Calculated properties

Calculations on the (11-20) surface of rhombohedral Bi (R-3m) (4.5 Å film) with LDA yield an E<sub>vac</sub> − E<sub>F</sub> of 4.07 eV. When Bi (A7, R-3m) is measured, the work function is 4.36 eV (photoelectric).